Task: estimate the AMSET, without screening, in r2SCAN with spin-orbit coupling result for CdTe₂ in Pa-3 (temperature: 600, carriers: holes, doping: 19).
Answer: AMSET-calculated hole mobility μh at 600 K 33 cm2/V·s, AMSET thermopower at 600 K for 10¹⁹ cm⁻³ hole doping 404 uV/K and AMSET-calculated p-type power factor maximized over carrier concentration at 600 K 25.2 μW/(cm K²)

Task: estimate the AMSET without the carriers' screening of phonons (r2SCAN's bands fitted to HSE06's, with spin-orbit coupling) result for InWO₄ in C2/m (temperature: 600, bands: hse06, carriers: holes, doping: 19).
Answer: AMSET-calculated hole mobility μh at 600 K 2 cm2/V·s, hole mobility μh at 600 K along the second-highest-mobility axis (AMSET) 1 cm2/V·s, polar optical phonon (POP) fraction of intrinsic hole scattering at 600 K 98 %, intrinsic hole–polar-phonon scattering rate at 600 K 411.6 per ps, μh (p = 10¹⁹ cm⁻³, 600 K, AMSET) 2 cm2/V·s and σ (p = 10¹⁹ cm⁻³, 600 K, AMSET) 3 S/cm

Task: estimate the AMSET without the carriers' screening of phonons (r2SCAN's bands fitted to HSE06's, with spin-orbit coupling) result for CaPb₄Se₅ in P4/nmm.
Answer: AMSET-calculated hole mobility μh at 600 K 66 cm2/V·s, AMSET-calculated p-type power factor maximized over carrier concentration at 600 K 9.4 μW/(cm K²), AMSET thermopower at 600 K for 10¹⁹ cm⁻³ hole doping 270 uV/K, p-type zT_max at 600 K for an assumed κ_lat 0.44, hole mobility μh at 600 K along the second-highest-mobility axis (AMSET) 99 cm2/V·s and intrinsic hole–polar-phonon scattering rate at 600 K 124.0 per ps

Q: What does AMSET without the carriers' screening of phonons (r2SCAN's bands fitted to HSE06's, with spin-orbit coupling) give for Zn₂AuAlTe₄ in I-42m (temperature: 600, bands: hse06, carriers: holes, doping: 19)?
A: The AMSET-calculated hole mobility μh at 600 K is 37 cm2/V·s, the hole mobility μh at 600 K along the second-highest-mobility axis (AMSET) is 36 cm2/V·s, the polar optical phonon (POP) fraction of intrinsic hole scattering at 600 K is 95 %, the intrinsic hole–polar-phonon scattering rate at 600 K is 81.3 per ps, the μh (p = 10¹⁹ cm⁻³, 600 K, AMSET) is 31 cm2/V·s and the σ (p = 10¹⁹ cm⁻³, 600 K, AMSET) is 49 S/cm.

Task: estimate the AMSET without the carriers' screening of phonons (r2SCAN's bands fitted to HSE06's, with spin-orbit coupling) result for AgCu2PSe4 in I-42m (temperature: 600, bands: hse06, carriers: holes, doping: 19).
Answer: AMSET-calculated hole mobility μh at 600 K 51 cm2/V·s, hole mobility μh at 600 K along the second-highest-mobility axis (AMSET) 49 cm2/V·s, polar optical phonon (POP) fraction of intrinsic hole scattering at 600 K 85 %, intrinsic hole–polar-phonon scattering rate at 600 K 46.6 per ps, μh (p = 10¹⁹ cm⁻³, 600 K, AMSET) 36 cm2/V·s and σ (p = 10¹⁹ cm⁻³, 600 K, AMSET) 58 S/cm

Task: estimate the AMSET without the carriers' screening of phonons (r2SCAN's bands fitted to HSE06's, with spin-orbit coupling) result for NaPbLaTe₃ in Imm2 (temperature: 600, bands: hse06, carriers: holes, doping: 19).
Answer: AMSET-calculated hole mobility μh at 600 K 12 cm2/V·s, hole mobility μh at 600 K along the second-highest-mobility axis (AMSET) 5 cm2/V·s, polar optical phonon (POP) fraction of intrinsic hole scattering at 600 K 97 %, intrinsic hole–polar-phonon scattering rate at 600 K 284.6 per ps, μh (p = 10¹⁹ cm⁻³, 600 K, AMSET) 12 cm2/V·s and σ (p = 10¹⁹ cm⁻³, 600 K, AMSET) 19 S/cm

Q: What does AMSET without the carriers' screening of phonons (r2SCAN's bands fitted to HSE06's, with spin-orbit coupling) give for LiCu₂TaTe₄ in P-42m (temperature: 600, bands: hse06, carriers: holes, doping: 19)?
A: The AMSET-calculated hole mobility μh at 600 K is 64 cm2/V·s, the hole mobility μh at 600 K along the second-highest-mobility axis (AMSET) is 93 cm2/V·s, the polar optical phonon (POP) fraction of intrinsic hole scattering at 600 K is 83 %, the intrinsic hole–polar-phonon scattering rate at 600 K is 41.4 per ps, the μh (p = 10¹⁹ cm⁻³, 600 K, AMSET) is 38 cm2/V·s and the σ (p = 10¹⁹ cm⁻³, 600 K, AMSET) is 61 S/cm.

Task: estimate the AMSET without the carriers' screening of phonons (r2SCAN's bands fitted to HSE06's, with spin-orbit coupling) result for ZrSnTe₃ in Fddd (temperature: 600, bands: hse06, carriers: holes, doping: 19).
Answer: AMSET-calculated hole mobility μh at 600 K 20 cm2/V·s, intrinsic hole–polar-phonon scattering rate at 600 K 140.5 per ps, μh (p = 10¹⁹ cm⁻³, 600 K, AMSET) 18 cm2/V·s, σ (p = 10¹⁹ cm⁻³, 600 K, AMSET) 30 S/cm, AMSET thermopower at 600 K for 10¹⁹ cm⁻³ hole doping 417 uV/K and AMSET-calculated p-type power factor maximized over carrier concentration at 600 K 14.8 μW/(cm K²)